formula & space group & functional & result \\
\hline
NaCdInCl4 & P21/m & r²SCAN+rVV10 & nearest neighbours (Cd–Cl) 2.46 Å; nearest neighbours (Na–Cl) 2.77 Å; nearest neighbours (In–Cl) 2.98 Å \\
Nb$_{3}$Rh$_{4}$Zn & Pmma & r²SCAN & nearest neighbours (Nb–Rh) 2.68 Å; nearest neighbours (Rh–Zn) 2.71 Å \\
CaCuMnTe3 & P21/m & r²SCAN+rVV10 & nearest neighbours (Cu–Te) 2.63 Å; nearest neighbours (Mn–Te) 2.78 Å; nearest neighbours (Ca–Te) 3.17 Å \\
Na$_{4}$Pu$_{3}$S$_{8}$Sb & R$\bar{3}$m & r²SCAN & nearest neighbours (Sb–S) 2.78 Å; nearest neighbours (Pu–S) 2.80 Å; nearest neighbours (Na–S) 2.94 Å \\
Ca$_{2}$InIr$_{2}$Zn$_{3}$ & Cm & r²SCAN & nearest neighbours (Ir–Zn) 2.53 Å; nearest neighbours (Ir–In) 2.70 Å; nearest neighbours (Ca–Ir) 2.89 Å \\
BaFeO$_{6}$Os & P312 & r²SCAN+U & nearest neighbours (Os–O) 1.88 Å; nearest neighbours (Fe–O) 2.00 Å; nearest neighbours (Ba–O) 2.71 Å \\
InPd$_{7}$Sb$_{2}$ & I4/mmm & r²SCAN & nearest neighbours (Pd–Sb) 2.65 Å; nearest neighbours (Pd–In) 2.83 Å; nearest neighbours (Pd–Pd) 2.83 Å \\
CaCo$_{5}$P$_{3}$ & Cmcm & r²SCAN & nearest neighbours (Co–P) 2.13 Å; nearest neighbours (Ca–P) 2.99 Å \\
SrAg2Te2 & Pnma & r²SCAN+rVV10 & nearest neighbours (Ag–Ag) 2.79 Å; nearest neighbours (Ag–Te) 2.79 Å; nearest neighbours (Sr–Te) 3.35 Å \\
CoMn$_{2}$O$_{24}$P$_{6}$Ti$_{3}$ & P1 & r²SCAN+U & nearest neighbours (P–O) 1.48 Å; nearest neighbours (Ti–O) 1.86 Å; nearest neighbours (Co–O) 1.99 Å; nearest neighbours (Mn–O) 2.16 Å \\
Ag$_{4}$Ba$_{5}$Mg$_{4}$ & I4/m & r²SCAN & nearest neighbours (Mg–Ag) 2.84 Å; nearest neighbours (Ba–Ag) 3.41 Å \\
AuGa$_{3}$La$_{2}$Pd$_{4}$ & P$\bar{4}$m2 & r²SCAN & nearest neighbours (Pd–Ga) 2.49 Å; nearest neighbours (Pd–Au) 2.71 Å; nearest neighbours (La–Pd) 3.17 Å \\